[optB88-vdW//rev-vdW-DF2] the reaction CH3N(CH)CH3* → CH3N(C)CH3* + H* on Ru(0001) (remark: the same calculation in rev-vdW-DF2 missed its lab check): activation energy (Ea) relative to the adsorbed reactant state = 0.15 eV
[rev-vdW-DF2] Al(C2H5)I2* → Al(C2H5)I* + I* on Al/Sc-terminated Al3Sc(111) (remark: this method missed its lab check): activation energy (Ea) relative to the adsorbed reactant state = 0.14 eV, saddle-point energy with respect to the gaseous reactant = -2.22 eV